Computed values

At the rev-vdW-DF2 level, SiH2I2 adsorbed on Si-terminated PtSi(011) (axes b < a < c) precovered with 15.8 Si per nm² (1.58 nm² cell) (remark: the search may have missed a lower arrangement of the layer) shows a I-Si bond length within the adsorbate of 2.46 Å and a Si-H bond length within the adsorbate of 1.49 Å.